First-principles data

formula & space group & functional & result \\
\hline
monoclinic Ba$_{2}$PdBr$_{6}$ & P2$_{1}$/c, no. 14 & r2SCAN+rVV10 & E_above_hull 21 meV atom⁻¹; crystal binding energy relative to isolated atoms 3.79 eV/atom; ρ 4.95 g/cm3 \\
orthorhombic Ag$_{2}$AsS$_{3}$ & Imm2, no. 44 & r2SCAN meta-GGA & unscreened free-electron (Drude) plasma energy 2.59 eV; smallest eigenvalue of the unscreened plasma frequency tensor 0.34 eV; first (lowest) plasmon energy 16.25 eV; solar energy absorption of an opaque layer 70 %; daylight transmission at 10 nm thickness 74 %; hyperbolic spectral bandwidth Δ(ħω) 1.03 eV \\